Calculations on ScPd on GaAs(001) with r²SCAN with HSE06 band edges (remark: this method failed its lab check) yield a barrier height ΦBn of 0.34 eV and a barrier height ΦBp of 0.88 eV.
Calculations on Fm-3m YSb(100) on P4/nmm SnO(001) with r²SCAN+rVV10 with HSE06 band edges (remark: this method failed a lab check: a barrier's change between two metals on one substrate) yield a barrier height ΦBn of -0.15 eV and a barrier height ΦBp of 0.39 eV.
With r²SCAN+rVV10 with HSE06 band edges, we obtain for a Bi2Ru2O7(111) contact to Ge(111) (remark: this method failed a lab check: a barrier's change between two metals on one substrate) a barrier height ΦBn of 0.78 eV and a barrier height ΦBp of -0.10 eV.
With r²SCAN with HSE06 band edges, we obtain for Er on an α-Ga2O3(11-20) substrate (remark: this method failed its lab check; 4f levels left out) a barrier height ΦBn of -0.06 eV and a barrier height ΦBp of 4.68 eV.
With r²SCAN with HSE06 band edges, we obtain for PtZn on AlGaN2(10-10) (remark: this method failed its lab check) a barrier height ΦBn of 2.20 eV and a barrier height ΦBp of 1.98 eV.
With r²SCAN with HSE06 band edges, we obtain for VSi2 on a GaAs(110) substrate (remark: this method failed a lab check: a barrier's change between two contacts on one III–V crystal; this method failed a lab check: a barrier's change between two nitrides or other such compounds on Si or Ge) a barrier height ΦBn of 0.59 eV and a barrier height ΦBp of 0.63 eV.
Calculations on MgB2 on a ZnO(0001) substrate with r²SCAN with HSE06 band edges (remark: this method failed its lab check) yield a barrier height ΦBn of -0.49 eV and a barrier height ΦBp of 2.99 eV.
With r²SCAN with hybrid band edges, we obtain for single-layer WSe2 with an a-GaTbO3 overlayer (remark: a learned potential made the glass; this method failed its lab check; 4f levels left out) a barrier height for electrons going from WSe2 to GaTbO3 of 1.194 eV and a barrier height for holes going from WSe2 to GaTbO3 of 2.238 eV.